- 4H-silicon carbide, B-on-C substitution adjacent to a Be-on-Si substitution (BC–BeSi), 4H polytype, charge -1, on the C site with 4 Si at 1.89 Å and the Si site with 4 C at 1.89 to 1.90 Å, atom: Be with 3 C at 1.80 Å, part of the defect: PBEsol ΔSCF on r²SCAN geometries (remark: such values missed their lab check, which had only other elements) Be 1s XPS chemical shift vs. Be on the Si site (q = -2) 1.00 eV